Calculated properties

N on Si's site near the interface of SiO2 on Si(001), 8.9 Å into the Si from interface 1, at a site bonded to 4 Si by hybrid DFT (HSE06) (remark: one site in one model; this method missed its lab check) -> Fermi energy relative to the Si VBM at which charge states +1 and 0 are equally stable 0.44 eV, thermodynamic transition level (+1/0), energy below the conduction band minimum of Si 0.69 eV, E(+1/0) − E$_V$, with E$_V$ of amorphous SiO$_2$ 4.06 eV, CTL (+1/0) depth below the a-SiO$_2$ CBM 3.41 eV, Fermi energy relative to the Si VBM at which charge states 0 and -1 are equally stable 0.92 eV, thermodynamic transition level (0/-1), energy below the conduction band minimum of Si 0.21 eV